Simulation summary

GGA-PBEsol predicts that CaPt2 (space group P63/mmc, hexagonal) has a density of states within about 0.4 eV of the Fermi level of 0.568 states/eV per atom. r2SCAN+rVV10+SOC predicts that HfTiInAl (space group I4/mmm, tetragonal) has a density of states within about 0.4 eV of the Fermi level of 0.663 states/eV per atom and an energy of mixing from Ti2InAl and Hf2InAl in the P4/mmm structure of 3.118 meV/atom. optPBE-vdW gives Zn substituting for Ga (site 3 of 3) in HfNi6Ga6 (space group C2/m) (1 in 12) a density of states within about 0.4 eV of the Fermi level of 0.591 states/eV per atom. r²SCAN gives substitutional nickel on the bismuth site in bismuth cuprate (space group P4/ncc, tetragonal) (1 out of 8) (remark: not the ground state) a density of states within about 0.4 eV of the Fermi level of 0.137 states/eV per atom, a spin polarisation near the Fermi level of 88.20 %, a net spin moment of the cell of 5 μB and a largest spin moment on one atom of 1.606 μB. LDA gives a neutral Sr interstitial in SrGa6 (space group P4/mmm) (28-atom cell) a density of states within about 0.4 eV of the Fermi level of 0.287 states/eV per atom. GGA-PBEsol predicts that a neutral rhodium vacancy (4-fold site) in Yb4Rh7Ge6 (space group Im-3m, cubic) (cell size N_atoms = 34) (remark: doubtful) has a density of states within about 0.4 eV of the Fermi level of 3.354 states/eV per atom and a net spin moment of the cell of 1.302 μB. HSE predicts that a neutral calcium vacancy in Ca2Au3Ga4Al (space group P-4m2, tetragonal) (cell size N_atoms = 30) has a density of states within about 0.4 eV of the Fermi level of 0.376 states/eV per atom. HISS gives Sr3NbAl2O9 (space group P-3m1, trigonal) a density of states within about 0.4 eV of the Fermi level of 0.288 states/eV per atom. AM05 gives neutral interstitial hydrogen in SrPtSb (space group P-6m2, hexagonal) (cell size N_atoms = 24) a density of states within about 0.4 eV of the Fermi level of 0.489 states/eV per atom. r²SCAN gives Sc10SnSiSe8 (space group P4/m, tetragonal) a density of states within about 0.4 eV of the Fermi level of 0.486 states/eV per atom and an energy of mixing from Sc5SnSe4 and Sc5SiSe4 in the I4/m structure of 0.848 meV/atom. HSE12s predicts that substitutional titanium on the hafnium site in Hf2NbC3 (space group P-3m1, trigonal) (1 out of 8) has a density of states within about 0.4 eV of the Fermi level of 0.199 states/eV per atom. r²SCAN predicts that CaRh6Ge3Sb (space group P-6m2) has a density of states within about 0.4 eV of the Fermi level of 0.376 states/eV per atom. BEEF-vdW predicts that a neutral Rh vacancy (site 3 of 3) in Y4Rh3Pt (space group P4/mmm) (32-atom cell) has a density of states within about 0.4 eV of the Fermi level of 0.521 states/eV per atom. r²SCAN predicts that a neutral palladium vacancy (site 5 of 5) in Mg3Pd12Al (space group P4/mmm, tetragonal) (cell size N_atoms = 32) has a density of states within about 0.4 eV of the Fermi level of 0.730 states/eV per atom. GGA-PBEsol predicts that substitutional bismuth on the titanium site in A15 Ti3Ir (1 out of 24) has a density of states within about 0.4 eV of the Fermi level of 1.238 states/eV per atom. SG4 predicts that AuSbTe2 (space group Cmmm, orthorhombic) has a density of states within about 0.4 eV of the Fermi level of 0.486 states/eV per atom.